{"compound": "Cu Σ3(111) with substitutional S at one expanded GB site and a vacancy at one compressed GB site in a cell of 5 times the boundary area", "method": "PET-MAD (a learned potential)", "segregation energy per defect [eV]": -0.232, "boundary energy [J/m²]": 0.44, "excess volume [Å]": 0.798}
{"compound": "(10-11) grain boundary in Ru with C in hole 1 and its roomy atom taken out and its tight atom taken out, in a 2-fold cell", "method": "PET-MAD (a learned potential)", "segregation energy per defect [eV]": -0.389, "excess volume [Å]": 0.848}
{"compound": "Σ5 (100) twist grain boundary in Cu (structure 2) with a vacancy at the tight site in a 2-fold supercell", "method": "PET-MAD (a learned potential, grain ang: 16, relaxed ang: 12)", "segregation energy per defect [eV]": -0.211, "boundary energy [J/m²]": 1.29, "excess volume [Å]": 0.499}
{"compound": "(10-13) grain boundary in ruthenium doped interstitially with sulfur at position 1", "method": "PET-MAD (a learned potential)", "segregation energy per defect [eV]": -0.274, "boundary energy [J/m²]": 0.426, "excess volume [Å]": 0.461}